DFT results

| Compound | Symmetry | System | Theory | Remark | Isotropic ⁶⁹Ga hyperfine coupling a [MHz] | Axial ⁶⁹Ga hyperfine coupling b (A∥ = a + 2b) [MHz] |
|---|---|---|---|---|---|---|
| β-Ga2O3 | C2/m | Ge on Ga's site next to Ti on Ga's site, charge +1, spin 1/2, on the Ga site with 4 O at a mean 1.84 Å and the Ga site with 6 O at a mean 2.00 Å, about C1 symmetry, nucleus: Ga with 4 O at 1.83 to 1.87 Å, 3.43 Å from the atom with the most spin | PBEsol on HSE06 geometries | rough, as it's sensitive to the k-mesh; the isotropic part lacks core polarization | 1.03 | 0.45 |
| wurtzite GaN | P63mc | Al on Ga's site next to Cd on Ga's site, charge 0, spin 1/2, about Cs symmetry, nucleus: Ga with 4 N at 1.93 to 1.95 Å, 1.94 Å from the atom with the most spin, mean of 2 alike | r2SCAN on HSE06 geometries | the isotropic part lacks core polarization; in a test radical the isotropic part was over 25% off the all-electron value | -77.4 | 1.77 |